First-principles data

| formula | symmetry | theory | net moment [μB per atom] |
|---|---|---|---|
| GaSn9 | I-4 | r²SCAN | 0.00 |
| GaNaSn3 | Pnma | HSE06+D3 | 0.00 |
| LiMoO4Ti | P4122 | r2SCAN+U | 0.00 |
| ZrGe2 | Cmcm | r²SCAN | 0.00 |
| BeMg2N2 | I4/mmm | r²SCAN | 0.00 |
| CsGaSe2-mC64 | C2/c | r2SCAN+rVV10 | 0.00 |
| HfW2O8 (hafnium tungstate) | C2/c | r2SCAN+rVV10 | 0.00 |
| AlCd3In4 | I4/mmm | r2SCAN+rVV10 | 0.00 |